Calculated properties

Formula	Symmetry	Method	Result
Al3CuRh2Hf3	P-62m, no. 189	DFT-r2SCAN	absolute value of the nuclear quadrupole coupling constant of aluminum 5.77 MHz; highest NQR transition frequency for Al 1.54 MHz
Np3GaNa3S8	R-3m, no. 166	DFT-r2SCAN	occupation n_3p per S atom 4.7; barycentre of the filled part of the S 3p band referenced to the Fermi energy -2.95 eV
K4PaPu3S8	R-3m	r2SCAN+rVV10	occupation n_5f per Pu atom 5.4; barycentre of the filled part of the Pu 5f band referenced to the Fermi energy -0.98 eV; occupation n_3p per S atom 4.7; barycentre of the filled part of the S 3p band referenced to the Fermi energy -3.85 eV
Au3TiLa2Ge4	P-4m2, no. 115	DFT-r2SCAN	shortest Au–Ge bond length 2.55 Å; shortest Ti–Ge bond length 2.64 Å; shortest La–Au bond length 3.32 Å
Ga2Na2TeSe3	C2, no. 5	r2SCAN+rVV10	E above hull 16 meV atom⁻¹; cohesive energy 3.28 eV atom⁻¹; mass per unit volume 4.17 g/cm3; heat of formation with spin-orbit effects included -0.913 eV atom⁻¹
CsCaNpBr6	P-31c	r2SCAN+rVV10	ΔH_f -2.06 eV atom⁻¹
MnRb2GeI6	P1, no. 1	r2SCAN+U+rVV10	absolute value of the nuclear quadrupole coupling constant of germanium 42.8 MHz; highest NQR transition frequency for Ge 7.03 MHz
CoNi2Ge	P4/mmm, no. 123	DFT-r2SCAN	absolute value of the nuclear quadrupole coupling constant of cobalt 61.4 MHz; highest NQR transition frequency for Co 12.8 MHz; Ge-site V_zz -0.05 ×10²¹ V/m²; electric field gradient asymmetry η at the germanium nucleus 0.43; absolute value of the nuclear quadrupole coupling constant of germanium 0.224 MHz; highest NQR transition frequency for Ge 0.037 MHz